Computed values

the gas-phase ion-pair formation e⁻ + SiH(NMe2)2 → SiH(NMe2)⁺ + NMe2⁻ + e⁻ | ωB97M-V//ωB97X-D3(BJ) (remark: not checked against measurements) | thermochemical reaction threshold ΔE(0 K) 9.70 eV
fifth transition state in the aqueous cleavage of the Si-N bond of Si(NH2)3-N(CH3)2 (a cluster model of SiCN) by water (helped by H3PO4), 3 further explicit waters, etchant at 1 mol/L, associative path; at this point: H transfer | ωB97M-V/SMD//B3LYP-D4 | Wiberg bond index of the Si–N bond to the leaving group 0.44 | central Si atomic charge (IAO) 1.74 e | IAO atomic charge on the departing N atom -0.48 e
pristine Al(111), Cl atom (bonded to Al of the surface) of reacted SiCl4 (split into Cl3Si (on Al) and Cl (on Al)), surface coverage 0.91 nm⁻² | r2SCAN ΔSCF on r2SCAN+rVV10 geometries (remark: its lab check passed, but had no case like this; other products may be lower) | Cl 2p3/2 BE (vs. E_F, one-point calibration to experiment) 198.05 eV
inward diffusion of C at the Si-terminated CoSi2(111) surface, 2.0 C atoms/nm², from its most stable site up to 2.58 Å deep to that 2.58 to 5.16 Å deep | BEEF-vdW on rescaled rev-vdW-DF2 geometries (remark: not checked against measurements; the thin clean slab is slightly more stable with its upper planes slid; the saddle leads to a state with a displaced host atom) | overall classical barrier height (ZPE excluded) 1.48 eV
a regular Hf-O bond near the interface of amorphous HfO2 on amorphous In2O3, 2.0 Å into the amorphous HfO2 from interface 1, total charge 0, reaction: Hf-O + H2 → Hf-H + H-O | r2SCAN meta-GGA (remark: one path at one site in one model; may include a change elsewhere in the stack; only H's modes are counted; not checked against measurements) | forward-barrier shift from zero-point motion with hydrogen -0.062 eV | ZPE correction to E_a,fwd with D in place of H -0.044 eV | ΔE_ZPE,rev (H) -0.114 eV | ZPVE correction to the reverse reaction barrier with D -0.080 eV | ΔE_ZPE (reaction, H) 0.052 eV | zero-point vibrational energy (ZPVE) correction to the energy of reaction, deuterium case 0.036 eV
Si-rich hydrogenated amorphous silicon nitride (a-SiN:H, 13 at.% H, Si₅₂N₅₆H₁₆ supercell), reaction Si-Si + HF → Si-F + H-Si of one molecule with one Si-Si bond, at one 2.44 Å bond picked for a low product, with the attacked Si bonded to 3 N and 1 Si, and the leaving Si to 3 N and 1 Si at angles of 90°, 114° and 119° to the bond | PBE0-D3(BJ) on r2SCAN+rVV10 geometries (remark: not checked against measurements; the glass is a bond-switching model) | energy of the unreacted molecule adjacent to the bond vs. the isolated molecule and guest-free glass 0.89 eV
gaseous TeHI, name: hydridoiodotellurium | ωB97M-V without VV10//ωB97X-D3(BJ) | permanent dipole moment 1.06 D
a-HfF₄, reaction Hf* + 4 F* + 2 NH3(g) → Hf vacancy + HfF4(NH3)2(g) at a top Hf atom (originally bonded to 6 F), A = 1.39 nm² per surface cell | rev-vdW-DF2//r2SCAN+rVV10 (remark: not checked against measurements; one site of one small amorphous model) | overall reaction energy per atom removed 0.45 eV
gas-phase dissociation ZnEt(OEt) → ZnEt + OEt | CCSD(T)//ωB97X-D3(BJ) (remark: not checked against measurements; a structure keeps a stray imaginary mode) | bond cleavage energy at 0 K 3.87 eV
gas-phase reaction Cr(C2Me2)(CO)5 → Cr(CO)5 + butyne, C2Me2: 2-butyne, butyne: 2-butyne | a collision-limit estimate on PBE0-D3(BJ) (remark: not checked against measurements) | log10 of an upper bound on the high-pressure rate constant in s⁻¹ at 200 °C 7.2 | log10 of an upper bound on the high-pressure rate constant in s⁻¹ at 300 °C 9.2 | log10 of an upper bound on the high-pressure rate constant in s⁻¹ at 400 °C 10.5
monoclinic β-Ga₂O₃ (C2/m) with 2.5% of the Ga atoms replaced by Hf (9.5×10²⁰ cm⁻³), ordered array of neutral impurities, 6 nearest-neighbor O, pure host's r2SCAN lattice, spin-orbit coupling neglected | TASK on r2SCAN geometries (remark: not checked against measurements) | Fermi energy measured from the bottom of the conduction band in the dopant-free host with as many added electrons and a uniform neutralizing background 0.976 eV
amorphous SiO2 with 4.1 OH per nm², etch step (*O)3SiF + H2O(g) + H2O(g) → (*O)2SiF(OH) + *OH + H2O(g) (H2O breaking the Si-O back bond, with a second H2O as the proton's relay), at the Si that starts bonded to F at 1.58, O at 1.60, O at 1.61 and O at 1.63 Å, whose 1.61 Å bond breaks, 1.45 nm² cell | r2SCAN+rVV10 (remark: one patch of a glass that a learned potential made; one site of one small amorphous model; other bonds change too; the reference surface relaxed to a lower form; the surface is metastable, as it has a lower form) | ΔZPE‡ (relative to the adsorbed state) 0.00 eV | ΔZPE (separated reactants → TS) 0.17 eV | ΔZPE of reaction (isolated reactants to isolated products) 0.11 eV
thermal ALD of Ru on Ru(0001) from [RuCl2(CO)3]2, then H2, doses: 10 Pa for 2 s then 100 Pa for 10 s, with 5 s purges | a mean-field microkinetic model on rev-vdW-DF2 (worse than guessing on published processes) (remark: this model missed its lab check; the model has no sink for the precursor's carbon, so any that stays limits growth) | lowest deposition temperature within the ALD window, scanned from 50 to 400 °C 125 °C
the gas-phase dissociative electron attachment e⁻ + AlCl(NHMe) → AlCl + NHMe⁻ | CCSD(T)//ωB97X-D3(BJ) (remark: not checked against measurements) | thermochemical reaction threshold ΔE(0 K) 1.74 eV
2H-tungsten diselenide (#194), N interstitial (Nᵢ) | r2SCAN+rVV10 (remark: the spin is unsure; a lower state may be missing) | unpaired electron count at charge +1 0.0 | unpaired electron count at charge 0 1 | unpaired electron count at charge -1 0.0 | m_loc(N), q = 0, PAW-sphere projection 0.03 μ_B
NH₂/NH-terminated amorphous Si₃N₄ (4.3 NH₂/nm², 4.3 NH/nm²), reaction N-H* + MoCp2H2 → N-MoH(C5H5)2* + H2 (MoCp2H2 = bis(cyclopentadienyl)dihydridomolybdenum) at a full inhibitor layer of acetylacetone (enol) (bound by Hacac + NH2* → C5H7O2* + NH3; 3.4 per nm²), less one molecule per cell,, slab cell with a surface area of 1.16 nm² | HSE06-D3(BJ)//r2SCAN+rVV10 (remark: not checked against measurements; a spectator ligand has slipped on or left its metal; an unconfirmed saddle; its edge-sharing tetrahedra may be unusually reactive; one patch of a glass that a learned potential made; the slab has a lower form) | ΔE‡ relative to the separated reactants 2.77 eV | reaction barrier from the adsorbed state 3.54 eV | shift of the transition-state energy by the inhibitor, inhibited less uninhibited surface, each at its best site 0.95 eV
non-crystalline InGaZnO₄ formed by cooling at 3 kelvin per picosecond, O atom (bonded to 2 In, 1 Ga and 1 Zn; 3.63 Å from the defect) at an O vacancy (charge 0; the missing O was bonded to 1 In, 1 Ga and 2 Zn; nearest metals In at 1.5 Å, Ga at 1.8 Å, Zn at 2.2 Å, Zn at 2.7 Å and Ga at 3.5 Å) | LAK on r2SCAN geometries (remark: such values missed their lab check; a learned potential made the glass; includes a lasting rearrangement of the glass) | ¹⁷O quadrupole coupling constant (C_Q) 3.54 MHz
product adduct in the gas-phase ligand-exchange reaction of MoOF₄ with AlCl₃ to give MoOClF₃ and AlCl₂F, spin-zero state | PW6B95-D3(BJ)//ωB97X-D3(BJ) (ωB97X-V for some structures) (remark: not checked against measurements) | enthalpy change from the free reactants at 298 K -137.1 kJ/mol
gas-phase ion-pair process e + C₂Cl₄ → CCl₂⁺ + CCl₂⁻ + e, parent molecule: tetrachloroethylene | ωB97M-V//ωB97X-D3(BJ) (remark: not checked against measurements) | thermochemical reaction threshold ΔE(0 K) 12.48 eV
adsorbed AlBr₂ on W(110) | RPBE//rev-vdW-DF2 (remark: the same calculation in rev-vdW-DF2 missed its lab check; a bond is so stretched that an adsorbate may be little more than its pieces; some starts fell apart, so it may be short-lived) | formation energy w.r.t. Al(s) + HBr(g) + H₂(g) -3.50 eV
zinc-blende InP (F-43m), Er on In's site, neutral | PBEsol (partly with r2SCAN force constants) + T-matrix and Boltzmann transport (remark: the same calculation in r2SCAN missed its lab check) | defect density threshold for 10% suppression of κ_ph at T = 300 K 1.8e+18 cm^-3 | defect density threshold for 50% suppression of κ_ph at T = 300 K 4.5e+19 cm^-3
c-silicon, Sn on a lattice site next to N on a lattice site (Sn(Si)–N(Si)), charge +1, atom: Sn with 1 N at 2.41 Å and 3 Si at 2.57 Å, part of the defect | r2SCAN ΔSCF (remark: such values missed their lab check, which had only other elements; one k-point can split like atoms by about 0.3 eV) | Sn 3d initial-state CLS vs. Sn_Si (q = 0) 1.07 eV
aqueous [Ge(HO2)(OH)3(H2O)], trigonal bipyramidal, singlet, ligand bound by 1 O, protonated at O; ligand, in any protonation state: peroxide | B3LYP-D4/C-PCM with no outer waters | highest harmonic frequency 3813 cm^-1
a-Ga₂O₃, O atom (bonded to 3 Ga; 3.23 Å from the defect) at interstitial H (charge +1; as a hydroxyl; nearest metals Ga at 2.2 Å, Ga at 2.3 Å, Ga at 2.6 Å, Ga at 2.9 Å and Ga at 2.9 Å) | LAK on r2SCAN geometries (remark: such values missed their lab check; a learned potential made the glass; includes a lasting rearrangement of the glass) | ¹⁷O quadrupole coupling constant (C_Q) 5.86 MHz